Simulation summary

According to PBEsol, Au substituting for Cu in Al2Cu in P-3m1 (under +2% of biaxial strain in the (0001) plane ({111} on the underlying cubic axes), 1 in 9) has a substitutional energy of -0.6 eV.
According to revPBE+D3(BJ), In-site Ge (Ge_In) in InAlN2 in Pmc2_1 (ε_biaxial = +0.8%, strain plane (001) in the ordered-cell basis, doping level 1/8) (remark: doubtful: it includes the strain energy of another functional's geometry) has a substitutional energy of 0.9 eV.
At the PBE+D3 level, N-site O (O_N) (site 2 of 4) in α-Si3N4 in P31c (1 of 16 replaced) (remark: doubtful: it includes the strain energy of another functional's geometry) shows a substitutional energy of 1.3 eV.
According to PBEsol, Cu-site Au (Au_Cu) in SrCu2As2 in I4/mmm (1 of 10 replaced) has a substitutional energy of 0.2 eV.
At the PBEsol level, Si-site B (B_Si) (site 2 of 5) in Pb3Si5 in Pmm2 (1 of 20 replaced) shows a substitutional energy of 0.3 eV.
At the PET-MAD-S 1.6 (machine-learned potential) level, Sc substituting for Sn in TaSn2Se6 in P-3m1 (1 in 8) (remark: doubtful: it includes the strain energy of another functional's geometry) shows a substitutional energy of -3.1 eV.
At the PBEsol level, Fe substituting for Al (site 2 of 3) in GaAl6 in R-3m (1 in 24) shows a substitutional energy of -0.2 eV.
According to AM05, N substituting for O (site 1 of 2) in YSi2NbO8 in I-4 (1 in 16) (remark: doubtful: it includes the strain energy of another functional's geometry) has a substitutional energy of 4.5 eV.